Calculated properties

Calculations on the gas-phase reaction Se(vinyl)2 → Se(vinyl) + vinyl with CCSD(T)//PBE0-D3(BJ) (remark: not checked against measurements) yield a BDE_298 of 301.1 kJ/mol.

With ωB97M-V//PBE0-D3(BJ), we obtain for the gas-phase reaction InH2I → InHI + H (remark: not checked against measurements) a BDE_298 of 288.9 kJ/mol, a free energy change ΔG for the reaction at 298 K, 1 bar of 253 kJ/mol, a free energy change ΔG for the reaction at 500 K, 1 bar of 229 kJ/mol and a free energy change ΔG for the reaction at 700 K, 1 bar of 204 kJ/mol.

With PBE0-D3(BJ), we obtain for the gas-phase reaction InH2(NEt2) → InH2 + NEt2 (remark: not checked against measurements) a BDE_298 of 247.6 kJ/mol and a reaction entropy at 298 K and 1 bar of 167 J/(mol K).

With PBE0-D3(BJ), we obtain for the gas-phase reaction GeMe3(OEt) → GeMe3 + OEt (remark: not checked against measurements) a BDE_298 of 369.0 kJ/mol and a reaction entropy at 298 K and 1 bar of 184 J/(mol K).

With CCSD(T)//PBE0-D3(BJ), we obtain for the gas-phase reaction ZnCl2(NH3) → ZnCl2 + NH3 (remark: not checked against measurements) a BDE_298 of 86.6 kJ/mol.

Calculations on the gas-phase reaction GaF3(py) → GaF3 + pyridine (py: pyridine) with ωB97M(2)//PBE0-D3(BJ) (remark: this method missed its lab check) yield a BDE_298 of 168.7 kJ/mol.

Calculations on the gas-phase reaction Mg(acac)2(thf) → Mg(acac)2 + THF (acac: acetylacetonato, thf: tetrahydrofuran) with ωB97M(2)//PBE0-D3(BJ) (remark: not checked against measurements) yield a BDE_298 of 57.0 kJ/mol.

Calculations on the gas-phase reaction YCl3(py) → YCl3 + pyridine (py: pyridine) with PBE0-D3(BJ) (remark: not checked against measurements) yield a BDE_298 of 156.1 kJ/mol and a reaction entropy at 298 K and 1 bar of 148 J/(mol K).

With CCSD(T)//PBE0-D3(BJ), we obtain for the gas-phase reaction Nb(OH)5 → Nb(OH)4 + OH (remark: not checked against measurements) a BDE_298 of 411.4 kJ/mol.

With CCSD(T)//PBE0-D3(BJ), we obtain for the gas-phase reaction SiMe3I → SiMe2I + Me a BDE_298 of 378.8 kJ/mol.

With ωB97M-V//PBE0-D3(BJ), we obtain for the gas-phase reaction Ta(CF3)F4 → TaF4 + CF3 a BDE_298 of 258.4 kJ/mol, a free energy change ΔG for the reaction at 298 K, 1 bar of 207 kJ/mol, a free energy change ΔG for the reaction at 500 K, 1 bar of 170 kJ/mol and a free energy change ΔG for the reaction at 700 K, 1 bar of 135 kJ/mol.

With ωB97M-V//PBE0-D3(BJ), we obtain for the gas-phase reaction TiCp(NH2)3 → TiCp(NH2)2 + NH2 (remark: not checked against measurements; unsure, as CCSD(T) disagrees) a BDE_298 of 296.2 kJ/mol, a free energy change ΔG for the reaction at 298 K, 1 bar of 242 kJ/mol, a free energy change ΔG for the reaction at 500 K, 1 bar of 206 kJ/mol and a free energy change ΔG for the reaction at 700 K, 1 bar of 170 kJ/mol.

Calculations on the gas-phase reaction Si(NEtMe)(OMe)3 → Si(OMe)3 + NEtMe with CCSD(T)//PBE0-D3(BJ) (remark: not checked against measurements) yield a BDE_298 of 432.2 kJ/mol.

With ωB97M-V//PBE0-D3(BJ), we obtain for the gas-phase reaction In(NH2)(NMe2)2 → In(NMe2)2 + NH2 (remark: not checked against measurements) a BDE_298 of 298.2 kJ/mol, a free energy change ΔG for the reaction at 298 K, 1 bar of 257 kJ/mol, a free energy change ΔG for the reaction at 500 K, 1 bar of 227 kJ/mol and a free energy change ΔG for the reaction at 700 K, 1 bar of 197 kJ/mol.

Calculations on the gas-phase reaction SeCl(NEtMe) → SeCl + NEtMe with r2SCAN-D4//PBE0-D3(BJ) (remark: not checked against measurements) yield a BDE_298 of 215.1 kJ/mol.

With PBE0-D3(BJ), we obtain for the gas-phase reaction Ge(NH2)2(NMe2)2 → Ge(NH2)2(NMe2) + NMe2 (remark: not checked against measurements) a BDE_298 of 288.1 kJ/mol and a reaction entropy at 298 K and 1 bar of 206 J/(mol K).